With GGA-PBEsol, we obtain for KYbSe₂ in P6₃/mmc an electron effective mass m* of 0.48 m_0.
Calculations on In2H2SeS in P1 (1 + 1 superlattice) with r2SCAN+D3(BJ) yield an electron effective mass m* of 0.29 m_0.
Calculations on Ba2Mg2BiSbH2 in P21/m (2 + 2 superlattice) with SOGGA (remark: doubtful) yield an electron effective mass m* of 0.31 m_0.
Calculations on Mg₂SiGeO₆ in C2/m (1 + 1 superlattice) with mBJ yield an electron effective mass m* of 0.42 m_0.
Calculations on CaBiSbO₄ in C2/m (2 + 2 superlattice) with GGA-PBEsol yield an electron effective mass m* of 0.62 m_0.
Calculations on HfAuGa in F4̄3m with r²SCAN yield an electron effective mass m* of 0.42 m_0.
With HSE, we obtain for RbAlAs in C2/m an electron effective mass m* of 0.38 m_0.
Calculations on Al₂SbAs in P4̄2₁m (2 + 2 superlattice) with GGA-PBEsol yield an electron effective mass m* of 0.25 m_0.
Calculations on MgMnMo2O8 in P2 (1 + 1 superlattice) with GGA-PBEsol (remark: doubtful) yield an electron effective mass m* of 1.94 m_0.
With r²SCAN, we obtain for SnSiO₄ in Cmmm an electron effective mass m* of 0.30 m_0.
Calculations on SiGeS₄ in I4̄ (1 + 1 superlattice) with MGGAC yield an electron effective mass m* of 0.93 m_0.
Calculations on Tl2Al2P2SbAs in Pmm2 (1 + 1 superlattice) with r²SCAN yield an electron effective mass m* of 0.04 m_0.